1. cadmium lead fluoride (CdPbF6) (space group R-3, #148), at 6 GPa: DFT-HSE06 calculated minimum vertical band gap 4.543 eV
2. zinc mercury selenide (Zn2HgSe3) (space group P1, #1), on the lattice of Zn2HgS3: r2SCAN+rVV10 calculated minimum vertical band gap 1.017 eV
3. Na2H4InO4Cl (space group P4/nmm, #129): DD-r2SCANH calculated minimum vertical band gap 7.374 eV
4. ZnSnAsP (space group I2_12_12_1, #24), +3.6% uniaxial strain along [100]: GW (G0W0 from r2SCAN) calculated minimum vertical band gap 0.978 eV